Simulation summary

At the MGGAC level, Pt1 Se6 Sn1 Zr1 in No. 156 (remark: doubtful: the gap is so narrow that the bands may be inverted) shows a mean electron mass of 0.50 electron masses.
At the r²SCAN+rVV10 level, MnGa2S2Se2 in P1 shows a mean electron mass of 0.70 electron masses.
At the r²SCAN+rVV10 level, Br2 Pd1 S6 in No. 2 (uniaxially strained by -1% along [001]) shows a mean electron mass of 1.24 electron masses.
At the HSE06+D3 level, TeAsI in P21/m (+1.2% biaxial strain in the (100) plane) shows a mean electron mass of 0.27 electron masses.
At the HSE06+D3(BJ) level, C26H10N4Te4 in P-1 (remark: doubtful) shows a mean electron mass of 1.38 electron masses.
At the mBJ level, BaSrZr2O6 in Amm2 (remark: doubtful: the result may have an error that comes from the set-up or the analysis) shows a mean electron mass of 0.63 electron masses.
According to r²SCAN+rVV10, Ca1 I3 In1 in No. 11 has a mean electron mass of 0.67 electron masses.
According to LAK, Al3 O6 Y1 in No. 148 has a mean electron mass of 0.49 electron masses.
According to r²SCAN+rVV10, C1 S2 in No. 136 (at p = 4 GPa) has a mean electron mass of 0.74 electron masses.
At the DFT (r2SCAN) level, O3 Sc2 in No. 12 (shear strain of +2.4% between the [001] and [010] directions) shows a mean electron mass of 2.57 electron masses.
At the mBJ level, F6 Mn2 Pb1 in No. 162 shows a mean electron mass of 0.81 electron masses.
According to mBJ, orthorhombic ZnGeN2 in Pna21 (+1% uniaxial strain along [001]) has a mean electron mass of 0.25 electron masses.
According to DFT (PBEsol), Be2 Cd1 Mg1 Se4 in No. 156 has a mean electron mass of 0.17 electron masses.
According to DFT (r2SCAN), Ruddlesden-Popper Ba2SnO4 in I4/mmm has a mean electron mass of 0.39 electron masses.
At the vdW-DF2 level, Ge1 Hf2 O8 Sn1 in No. 119 (shear strain of +0.75% between the [110] and [001] directions) shows a mean electron mass of 0.44 electron masses.
According to vdW-DF-cx, As1 Ga3 In2 P4 in No. 8 has a mean electron mass of 0.07 electron masses.